Task: estimate the HSE06 ΔSCF on r²SCAN+rVV10 geometries result for a surface Hf atom (bonded to 6 O, and to Cl of the adsorbate; 3.5 Å below the adsorbate-free surface's top heavy atom) beside reacted Si2Cl6 (split into Cl5FSi2 (with F from the slab, on Hf) and Cl (on Hf)) on amorphous HfO₂ surface with F at an areal density of 6.7 atoms/nm² (coverage 0.84 × 10¹⁴ cm⁻²) (remark: its lab check passed, but had no case like this; one small patch, and a learned potential made the glass; the surface is metastable, as it has a lower form; its calibration, in a metal, may not carry over; other products may be lower; less sure for a transition metal in a compound).
Answer: Hf 4f7/2 BE (vs. E_vac of the adsorbate-free surface, one-point calibration to experiment) 22.24 eV